The (3 2 -3) surface plane of moly disilicide (MoSi<sub>2</sub>) (C11b structure, unreconstructed, vicinal to (110)) was studied in GGA-PBEsol (remark: not checked against measurements), where its surface energy σ equals 2.68 J/m2. Within transition-state theory on r2SCAN+rVV10, the reaction HfCl4 → HfCl3* + Cl* on clean Co(0001) (at a gas pressure of 10 Pa, in a 0.84 nm² simulation cell) (remark: this method missed its lab check on sticking probabilities; the product can fall back, so it assumes a further step that takes 1 s) is found to have a log10 of the net rate per site in s⁻¹ at 150 °C, ignoring competing reactions of 0.8, a log10 of the net rate per site in s⁻¹ at 250 °C, ignoring competing reactions of 0.7, a log10 of the net rate per site in s⁻¹ at 350 °C, ignoring competing reactions of 0.7 and a log10 of the net rate per site in s⁻¹ at 450 °C, ignoring competing reactions of 0.6. The etch step (*O)2SiF2 + HF(g) → (*O)SiF3 + *OH (HF breaking the Si-O back bond; once the site has reacted with 1 HF) on amorphous SiO<sub>2</sub> slab with an areal density of 4.1 OH per nm² (Si site with initial d(Si–F) = 1.57, 1.58 Å and d(Si–O) = 1.59, 1.61 Å, 1.45 nm² supercell) was studied in transition-state theory on r2SCAN+rVV10 (remark: this method missed its lab check on barriers; one patch of a glass that a learned potential made; one site of one small amorphous model; the surface is metastable, as it has a lower form), where its log10 of the gas-surface reaction rate per open site in s⁻¹ at 1 Torr and 250 °C, gas phase as the initial state equals -3.7, its log10 of the gas-surface reaction rate per open site in s⁻¹ at 1 Torr and 600 °C, gas phase as the initial state equals -1.2, its log10 of the unimolecular rate constant in s⁻¹ at 25 °C, adsorbed state to transition state equals -8.9, its log10 of the unimolecular rate constant in s⁻¹ at 250 °C, adsorbed state to transition state equals 0.2 and its log10 of the unimolecular rate constant in s⁻¹ at 600 °C, adsorbed state to transition state equals 5.1. An O vacancy holding one H (charge 0; as H on metal; the missing O was bonded to 2 In, 1 Ga and 1 Zn; nearest metals Zn at 1.9 Å, In at 1.9 Å, Zn at 2.7 Å, In at 2.7 Å and In at 3.5 Å) in a-In–Ga–Zn–O with cation ratio In:Ga:Zn = 4:1:1 was studied in HSE06 on r2SCAN geometries (remark: not checked against measurements; a learned potential made the glass; it may ionize in a larger cell; this form is never the stable one in HSE06), where its rms width of the whole ESR spectrum from In, Ga and H hyperfine coupling equals 177.9 mT, its standard deviation σ of the entire In, Ga and H hyperfine pattern in ESR after removing the nucleus with the largest contribution equals 11.5 mT and its participation ratio (PR) of the spin density as a fraction of a roughly 170-atom cell equals 0.049. (2,4-dimethylpentadienyl)(ethylcyclopentadienyl)ruthenium adsorbed on a full inhibitor layer of pyridine (bound by pyridine → pyridine*; 2.5 per nm²), less one molecule per cell, on clean Ru(0001) (at a gas pressure of 10 Pa, in a 1.57 nm² simulation cell) was studied in transition-state theory on r2SCAN+rVV10 (remark: not checked against measurements; with estimated vibrations), where its log10(equilibrium coverage) of the molecularly adsorbed species at 250 °C, as a fraction of sites and with reactions neglected equals -0.4. Within r²SCAN, Si-terminated fluorite NiSi2(111) under a thin melt-quenched Ta layer (layer of 26 atoms per nm², mean of 2 samples, cut with its top layer 0.78 Å above the next (Ni) layer, 151 Å² surface cell) (remark: not checked against measurements; a learned potential made the layer; so thin a layer can crystallize, which makes the result depend on the cell) is found to have a k∥-conserving fraction of electron reflection of 0.53 and a fraction of electron reflection that is interband of 0.37. The reaction OctPO3H2 → C8H18O3P* + H* (by O-H scission, opening one of the surface's Si-N bonds; OctPO3H2 = octylphosphonic acid) on amorphous Si<sub>3</sub>N<sub>4</sub> with 4.3×10¹⁴ cm⁻² NH<sub>2</sub> and 4.3×10¹⁴ cm⁻² NH (at a gas pressure of 10 Pa, in a 2.33 nm² simulation cell) was studied in transition-state theory on r2SCAN+rVV10 (remark: this method missed its lab check on sticking probabilities; a higher saddle may lie on the way; its edge-sharing tetrahedra may be unusually reactive; one patch of a glass that a learned potential made; the product can fall back, so it assumes a further step that takes 1 s; the slab has a lower form), where its log10 of the net rate per site in s⁻¹ at 150 °C, ignoring competing reactions equals 2.3, its log10 of the net rate per site in s⁻¹ at 250 °C, ignoring competing reactions equals 1.9, its log10 of the net rate per site in s⁻¹ at 350 °C, ignoring competing reactions equals -0.7 and its log10 of the net rate per site in s⁻¹ at 450 °C, ignoring competing reactions equals -2.9. gaseous BMe2(PH3)⁻ (anion of: dimethyl(phosphine)boron) was studied in ωB97M-V//ωB97X-D3(BJ), where its ground-state multiplicity equals 1. The reaction Si-H* + BCl3 → Si-BCl2* + HCl (ligand exchange on a hydrogen-ended surface) on Si<sub>0.5</sub>Ge<sub>0.5</sub>(100)-(2×1) slab whose dimer atoms each carry one H (surface supercell of 1.22 nm²) was studied in transition-state theory on r2SCAN+rVV10 (remark: not checked against measurements; one random arrangement of the alloy), where its log10 of the rate coefficient in s⁻¹ for crossing the barrier out of the adsorbed state at 300 °C equals 0.2 and its log10 of the rate coefficient in s⁻¹ for crossing the barrier out of the adsorbed state at 400 °C equals 2.0. Within r2SCAN + harmonic transition-state theory, a near-interface Ga dangling bond with three N back-bonds at Al<sub>2</sub>O<sub>3</sub>/Al<sub>0.25</sub>Ga<sub>0.75</sub>N(0001) (0.9 Å into the Al0.25Ga0.75N from interface 1, the Ga face, (0001), of Al0.25Ga0.75N against Al2O3, total charge 0, reaction: Ga• + H2 → Ga-H + H) (remark: one path at one site in one model; only H's modes are counted; no tunnelling; not checked against measurements) is found to have a factor by which the forward reaction is faster with hydrogen than with deuterium at 125 °C of 4.7 and a factor by which the forward reaction is faster with hydrogen than with deuterium at 400 °C of 2.8. BCl3 adsorbed on amorphous Al<sub>2</sub>O<sub>3</sub> with 7.2 OH per 100 Å² of surface (supercell area of 1.11 nm²) was studied in transition-state theory on r2SCAN+rVV10 (remark: not checked against measurements; includes a surface proton's move; one patch of a glass that a learned potential made; the slab has a lower form), where its activation energy for molecular desorption from the Arrhenius equation at 250 °C equals 1.71 eV, its log10 of the desorption prefactor of the molecularly adsorbed species in s⁻¹ at 250 °C equals 17.2, its log10 of the first-order rate constant for molecular desorption in s⁻¹ at 150 °C equals -3.2, its log10 of the first-order rate constant for molecular desorption in s⁻¹ at 250 °C equals 0.7, its log10 of the first-order rate constant for molecular desorption in s⁻¹ at 350 °C equals 3.3 and its log10 of the first-order rate constant for molecular desorption in s⁻¹ at 450 °C equals 5.2. Within PBEsol on r2SCAN geometries, Y on Hf's site (2.8 Å into the monoclinic HfO2(010) from the electrode's outer plane; nearest its centre are Y at 0.0 Å, O at 2.1 Å and O at 2.2 Å) in a stack of TiN(001)/monoclinic HfO<sub>2</sub>(010)/TiN(001) capacitor (remark: atoms' shifts narrowly missed their lab check; one small model of the interface; the stack has a lower, rebuilt form) is found to have a change in initial-state O 1s binding energy caused by the defect at one atom 2.7 Å from its centre of 0.02 eV, a change in initial-state N 1s binding energy caused by the defect at one atom 2.9 Å from its centre of -0.01 eV, a change in initial-state Hf 4f binding energy caused by the defect at one atom 3.3 Å from its centre of -0.10 eV, a change in initial-state Ti 2p binding energy caused by the defect at one atom 3.3 Å from its centre of 0.08 eV, a defect-induced initial-state Hf 4f binding-energy shift for one atom 3.4 Å from the defect center (lower-valued of 2 site types at that distance) of -0.23 eV and an initial-state contribution to the defect-induced Hf 4f binding-energy shift ΔE<sub>B</sub> of an individual atom 3.4 Å from the defect center (algebraically higher of 2 distinct shifts at that distance) of -0.08 eV. Within harmonic transition-state theory on rev-vdW-DF2, CF<sub>3</sub>CO* dissociation into CF<sub>3</sub>* and CO* on N-precovered Rh(111) (4.0 N/nm²) (A = 1.01 nm²) (remark: this method missed its lab check on clean surfaces' barriers) is found to have a decadic logarithm of the forward rate coefficient in s⁻¹ at 200 °C of -2.0, a decadic logarithm of the forward rate coefficient in s⁻¹ at 300 °C of 0.8, a decadic logarithm of the forward rate coefficient in s⁻¹ at 400 °C of 2.7 and a log10(k<sub>rev</sub>/s⁻¹) at 300 °C, per site at unit coverages of -7.8. the gas-phase ligand exchange WCl6 + BH3 → WHCl5 + BH2Cl was studied in ωB97X-D3(BJ), where its length of the reacting W–Cl bond in the first reactant equals 2.27 Å, its first-reactant Mayer bond order for the W–Cl bond that undergoes reaction equals 1.17, its q<sub>Hirshfeld</sub>(W) in the first reactant equals 0.57 e, its B–H bond length (reacting bond, second reactant) equals 1.20 Å, its MBO of the reacting B–H bond in reactant 2 equals 0.98 and its Hirshfeld charge on B in the second reactant equals 0.18 e. Within PBE0-D3(BJ), the gas-phase reaction Ta(GeH3)Cl4 → TaCl4 + GeH3 is found to have an initial-state Ta-Ge bond length for the ligand that is lost of 2.676 Å, a Wiberg-Mayer bond order to the leaving group (total) of 0.88, a relaxed bond force constant k<sub>relaxed</sub> for the bond that dissociates of 131 N/m, a q<sub>Bader</sub>(LG), reactant (LG = leaving group) of -0.07 e and a D<sub>e</sub> (frozen fragment geometries) of 223 kJ/mol. Within r2SCAN+rVV10, a short-circuited Ni(111)/Hf<sub>0.5</sub>Zr<sub>0.5</sub>O<sub>2</sub>(111)/Ni(111) capacitor with the film in the ferroelectric Pca2_1 phase (6 cation layers, ordered cation arrangement, fcc nickel pseudomorphic to the film, single ferroelectric domain, abrupt junctions, P relative to centrosymmetric cubic fluorite) (remark: not checked against measurements) is found to have a P<sub>⊥</sub> (E = 0, mid-film structure, vs. cubic fluorite) of 32.8 μC cm⁻², an electric flux density D at mid-thickness of the film of 33.2 μC cm⁻², an out-of-plane lattice strain in the center of the film relative to bulk under the same in-plane strain of 0.0 % and an average out-of-plane polar cation–anion displacement in the bulk of 0.17 Å. Within B2GP-PLYP-D3(BJ)//ωB97X-D3(BJ), the gas-phase dissociative electron attachment e⁻ + Ir(NMe2) → Ir + NMe2⁻ (remark: not checked against measurements) is found to have a thermodynamic threshold (T = 0 K) of 2.48 eV. Within r2SCAN+rVV10, a polar o-phase (Pca21) HfO<sub>2</sub> (001) film with 8 layers of metal ions and vacuum on both sides (P along c, adsorption of 1 OH⁻ on the P+ surface and 1 H⁺ on the P− surface per 26 Å²) (remark: not checked against measurements) is found to have a mean metal–ligand bond distance ⟨d⟩ in metal layer 7 numbered from the positive polar face of 2.131 Å and a mean metal–ligand bond distance ⟨d⟩ in metal layer 8 numbered from the positive polar face of 2.095 Å. Interstitial Rh in diamond cubic Si [Fd-3m] (charge 0, spin 1/2, about C2v symmetry, nucleus: Si with 4 Si at 2.32 to 2.40 Å and 1 Rh at 2.41 Å, 2.41 Å from the atom with the most spin, mean of 2 alike) was studied in r2SCAN on HSE06 geometries (remark: sensitive to the k-mesh; the isotropic part lacks core polarization), where its ²⁹Si isotropic hyperfine coupling constant equals -18.1 MHz and its anisotropic ²⁹Si hyperfine constant b (A∥ = a + 2b) equals -9.37 MHz. The reaction Si-C + H2O → Si-OH + H-C of one molecule with one Si-C bond in a-SiCN:H (39 at.% H, Si<sub>36</sub>N<sub>22</sub>C<sub>28</sub>H<sub>54</sub>) (lowest identified by screening such bonds) was studied in r2SCAN+rVV10 (remark: barely checked against measurements; the glass is a bond-switching model; probably about 0.2 eV too low, to judge by coupled cluster on molecules), where its reaction barrier measured from the free molecule and the empty glass equals 0.51 eV. Within r2SCAN+rVV10, the reaction O-H* + Ru(tmm)(CO)3 → O-Ru(CO)3(tmm·H)* (Ru(tmm)(CO)3 = tricarbonyl(trimethylenemethane)ruthenium) on Cu<sub>2</sub>O(100) with 5.6 bridging OH/nm² (model of native copper oxide) (supercell area of 1.43 nm²) (remark: this method missed its lab check on barriers) is found to have a reaction barrier from the adsorbed state of 0.91 eV and a TS energy relative to separated reactants of 0.19 eV. An O atom (bonded to 2 Ga and 1 Zn; 3.34 Å from the defect) at an O vacancy holding one H (charge +1; as H on metal; the missing O was bonded to 1 In, 2 Ga and 1 Zn; nearest metals Ga at 2.0 Å, Ga at 2.2 Å, Zn at 2.2 Å, In at 2.6 Å and Ga at 2.9 Å) in a-In–Ga–Zn–O with cation ratio In:Ga:Zn = 2:3:1 was studied in LAK on r2SCAN geometries (remark: such values missed their lab check; a learned potential made the glass; includes a lasting rearrangement of the glass), where its ¹⁷O QCC (C_Q) equals 4.53 MHz. an isolated pair of neutral Li and Xe atoms (lowest electronic state found, spin-unrestricted) was studied in scalar-relativistic LDA (remark: unlike r2SCAN's), where its N↑ − N↓ at 0.1 Å separation equals 1. An F atom (bonded to Mo, and to Mo of the surface; F-Mo 2.14 Å, F-surface Mo 2.03 Å; one of 2 alike) of intact adsorbed MoF6 on clean Mo(110) (coverage 0.89 × 10¹⁴ cm⁻²) was studied in PBEsol ΔSCF on r2SCAN+rVV10 geometries (remark: its lab check passed, but had no case like this; at best metastable, as a reacted form is lower), where its F 1s binding energy (referenced to the Fermi level, calibrated to one measured line) equals 684.37 eV. Within r2SCAN-D4//ωB97X-D3(BJ), the gas-phase ion-pair formation e⁻ + GaBr3(OMe2) → GaBr3⁻ + Me2O⁺ + e⁻ (remark: not checked against measurements) is found to have a thermodynamic threshold (T = 0 K) of 8.29 eV. the decomposition of chemisorbed or physisorbed CH<sub>2</sub>CNCH<sub>2</sub> to surface-bound CH<sub>2</sub>NCCH and H on Ni/Si-terminated NiSi(111) was studied in rev-vdW-DF2, where its r(C···H) of the scissile bond in the transition structure equals 1.53 Å, its absolute value of the transition-state imaginary frequency, frozen slab equals 886 cm-1, its net Bader charge on the adsorbate in the activated complex equals -2.62 e and its ZPE(TS) − ZPE(reactant state) equals -0.19 eV. the reaction Cu(acac)2* → Cu(acac)* + acac* on Al-terminated θ-CuAl2(001) precovered with 15.9 Al per nm² (1.83 nm² cell, acac: acetylacetonate) was studied in r2SCAN+rVV10//rev-vdW-DF2 (remark: the same calculation in rev-vdW-DF2 missed its lab check on clean surfaces' barriers; a bond is so stretched that an adsorbate may be little more than its pieces; an adsorbed state may be short-lived; it may split as it lands; the saddle is mainly another motion than the bond's breaking), where its reaction barrier measured from the adsorbed reactant equals 0.04 eV. F on S's site in free-standing monolayer 1T-PtS2 was studied in r2SCAN+rVV10 (remark: not checked against measurements), where its neutral formation energy from F<sub>2</sub> gas and α-S equals -0.80 eV. Within r²SCAN, Mg at the Σ11 (113)[1-10] STGB in fcc Ir (on Ir sites, solute coverage 8.16 atoms/nm²) is found to have a minimum Mg–Mg separation of 2.72 Å, a nearest-neighbour Mg–Ir spacing (minimum) of 2.76 Å, a net Bader charge of the Mg solute atom of 1.62 e and an extra boundary-normal displacement of the grains compared with the clean boundary (positive = expansion) of 0.06 Å. Si:Tl (Fd-3m, [Tl] = 7.7×10²⁰ cm⁻³, 1.56% of Si sites) (periodically repeated neutral dopants, lattice constants fixed at the undoped r2SCAN values, no SOC) was studied in TASK on r2SCAN geometries (remark: not checked against measurements; the mass is rough, as the band is strongly mixed), where its zone-folding-corrected Fermi velocity ratio v<sub>F</sub>(doped)/v<sub>F</sub>(undoped band) equals 0.96. Within GGA-PBEsol, wurtzite Al<sub>0.75</sub>Sc<sub>0.25</sub>N with 8.33% Ga on the cation sublattice (film orientation (0001), biaxial strain -2%, one Al<sub>32</sub>Sc<sub>12</sub>Ga<sub>4</sub>N<sub>48</sub> SQS, switching path: uniform, via layered hexagonal) (remark: not checked against measurements) is found to have an energy barrier for polarization reversal of 420.0 meV per formula unit and a relative energy of the reversed state (initial state = 0, dopants not redistributed) of 4.6 meV per formula unit. the isolated neutral B–Nb diatomic system (unrestricted formalism, lowest electronic state obtained) was studied in scalar-relativistic r2SCAN, where its expectation value of S² at a separation of 0.125 Å equals 2.00, its expectation value of S² at a separation of 0.15 Å equals 2.00, its expectation value of S² at a separation of 0.2 Å equals 2.00, its expectation value of S² at a separation of 0.25 Å equals 2.00, its expectation value of S² at a separation of 0.3 Å equals 2.01 and its expectation value of S² at a separation of 0.35 Å equals 2.01.